Computed values

* trigonal CoAgCu in No. 156, -4.5% biaxial strain in the (0001) plane, other dimensions held: PBE density of states within about 0.4 eV of the Fermi level 0.740 states/eV per atom, largest spin moment on one atom 1.560 μB, energy relative to the unstrained cell 70.08 meV/atom, mean in-plane stress, positive in tension -21.16 GPa